Calculated properties

* Mn2P4O13 in C2/c: r2SCAN+U+rVV10 manganese 3d occupation number per atom 4.8, centroid of the occupied Mn 3d PDOS (E$_{VBM}$ = 0) -3.12 eV, phosphorus 3p occupation number per atom 1.1, centroid of the occupied P 3p PDOS (E$_{VBM}$ = 0) -5.86 eV, oxygen 2p occupation number per atom 5.0, centroid of the occupied O 2p PDOS (E$_{VBM}$ = 0) -3.25 eV
* CaSn(BO3)2 in R-3: r2SCAN meta-GGA oxygen 2p occupation number per atom 5.0, centroid of the occupied O 2p PDOS (E$_{VBM}$ = 0) -2.52 eV
* MgAg6Ge in P4/mmm: r2SCAN meta-GGA silver 4d occupation number per atom 9.9, barycentre of the filled part of the Ag 4d band referenced to the Fermi energy -5.08 eV, germanium 4s occupation number per atom 1.8, barycentre of the filled part of the Ge 4s band referenced to the Fermi energy -8.28 eV, germanium 4p occupation number per atom 3.3, barycentre of the filled part of the Ge 4p band referenced to the Fermi energy -3.21 eV
* Cu$_4$Sn$_4$Tm$_3$ in C2/m: r2SCAN meta-GGA thulium 5d occupation number per atom 2.2, barycentre of the filled part of the Tm 5d band referenced to the Fermi energy -2.56 eV, copper 3d occupation number per atom 9.7, barycentre of the filled part of the Cu 3d band referenced to the Fermi energy -3.30 eV, tin 5s occupation number per atom 1.4, barycentre of the filled part of the Sn 5s band referenced to the Fermi energy -8.02 eV
* Ag$_2$Mg$_3$Sc$_2$ in C2/m: r2SCAN meta-GGA scandium 3d occupation number per atom 1.9, barycentre of the filled part of the Sc 3d band referenced to the Fermi energy -1.35 eV, silver 4d occupation number per atom 9.8, barycentre of the filled part of the Ag 4d band referenced to the Fermi energy -5.58 eV
* CuRhSn$_4$ in I4$_1$/amd: r2SCAN meta-GGA tin 5p occupation number per atom 2.6, barycentre of the filled part of the Sn 5p band referenced to the Fermi energy -3.75 eV
* RbErZnS3 in Cmcm: r2SCAN+rVV10 rubidium 4p occupation number per atom 6.0, centroid of the occupied Rb 4p PDOS (E$_{VBM}$ = 0) -10.01 eV, erbium 5d occupation number per atom 1.9, zinc 3d occupation number per atom 10, centroid of the occupied Zn 3d PDOS (E$_{VBM}$ = 0) -6.16 eV, sulfur 3p occupation number per atom 5.0
* NiSn$_3$Y$_3$ in C2/m: r2SCAN meta-GGA tin 5p occupation number per atom 3.0, barycentre of the filled part of the Sn 5p band referenced to the Fermi energy -2.52 eV
* AuCa$_4$Cu in C2/c: r2SCAN meta-GGA copper 3d occupation number per atom 9.9, barycentre of the filled part of the Cu 3d band referenced to the Fermi energy -3.07 eV, gold 5d occupation number per atom 9.9, barycentre of the filled part of the Au 5d band referenced to the Fermi energy -4.77 eV
* Br$_6$CuRa$_2$ in P2$_1$/c: r2SCAN+U+rVV10 copper 3d occupation number per atom 9.5, centroid of the occupied Cu 3d PDOS (E$_{VBM}$ = 0) -3.31 eV, bromine 4p occupation number per atom 5.7, centroid of the occupied Br 4p PDOS (E$_{VBM}$ = 0) -1.57 eV
* rubidium indium pyrophosphate in P2$_1$/c: r2SCAN meta-GGA rubidium 4p occupation number per atom 6.0, centroid of the occupied Rb 4p PDOS (E$_{VBM}$ = 0) -8.22 eV, indium 5s occupation number per atom 0.5, centroid of the occupied In 5s PDOS (E$_{VBM}$ = 0) -6.50 eV, indium 5p occupation number per atom 0.8, centroid of the occupied In 5p PDOS (E$_{VBM}$ = 0) -4.78 eV
* copper germanium telluride in Cc: r2SCAN+rVV10 copper 3d occupation number per atom 9.8, barycentre of the filled part of the Cu 3d band referenced to the Fermi energy -2.79 eV, germanium 4s occupation number per atom 1.5, barycentre of the filled part of the Ge 4s band referenced to the Fermi energy -9.74 eV, germanium 4p occupation number per atom 2.4, tellurium 5s occupation number per atom 1.8
* CaLaIr4Ga4 in P4/mmm: r2SCAN meta-GGA gallium 4s occupation number per atom 1.1, barycentre of the filled part of the Ga 4s band referenced to the Fermi energy -7.23 eV, gallium 4p occupation number per atom 2.3, barycentre of the filled part of the Ga 4p band referenced to the Fermi energy -3.27 eV
* rubidium dititanate in C2/m: r2SCAN meta-GGA rubidium 4p occupation number per atom 6.0, centroid of the occupied Rb 4p PDOS (E$_{VBM}$ = 0) -8.99 eV, titanium 3d occupation number per atom 2.1, centroid of the occupied Ti 3d PDOS (E$_{VBM}$ = 0) -2.24 eV, oxygen 2p occupation number per atom 5.0, centroid of the occupied O 2p PDOS (E$_{VBM}$ = 0) -1.53 eV
* Fe$_2$Pt$_6$Rh in C2/m: r2SCAN meta-GGA iron 3d occupation number per atom 6.4, barycentre of the filled part of the Fe 3d band referenced to the Fermi energy -3.77 eV, rhodium 4d occupation number per atom 8.3, barycentre of the filled part of the Rh 4d band referenced to the Fermi energy -2.75 eV, platinum 5d occupation number per atom 9.0, barycentre of the filled part of the Pt 5d band referenced to the Fermi energy -3.59 eV
* LiO$_2$RbSn in C2/m: r2SCAN+rVV10 oxygen 2p occupation number per atom 5.2, centroid of the occupied O 2p PDOS (E$_{VBM}$ = 0) -2.27 eV